DFT results

Task: estimate the HISS result for Ir3Si (#140).
Answer: density of states within about 0.4 eV of the Fermi energy 0.338 states/eV per atom

Q: What does r2SCAN give for P substituting for As (PAs) (next to 6 Cr and 3 Ti) in TiCrAs (#189) (1 out of 9)?
A: The density of states within about 0.4 eV of the Fermi energy is 0.687 states/eV per atom.